Simulation summary

Formula, Case, Functional, Remark, Result
the reaction Ir(CH2CHCHCH2)(Cp)* → Ir(CH2CHCHCH2)* + (Cp)* on Ir(100), -, rev-vdW-DF2, this method missed its lab check; no saddle was found on the path, "peak energy of the proposed reaction pathway with respect to the adsorbed reactant 0.24 eV; apparent barrier along the proposed path, referenced to the gas-phase reactant -1.25 eV"
AlH3(N(CH3)3)* → AlH3* + N(CH3)3* on Ru(0001) precovered with 13.8 Al per nm², periodic surface cell of 1.02 square nanometres, RPBE//rev-vdW-DF2, "an adsorbed state may be short-lived; the surface itself rearranges; no saddle, as the path falls straight to the products", peak energy of the proposed reaction pathway with respect to the adsorbed reactant 0.21 eV
elementary step SiI2CH2CHCH2* → CH2CHCH2* + SiI2* on CoSi2(110) with mixed Co/Si termination, -, RPBE//rev-vdW-DF2, "no saddle, and the path may rise further", peak energy of the proposed reaction pathway with respect to the adsorbed reactant 0.87 eV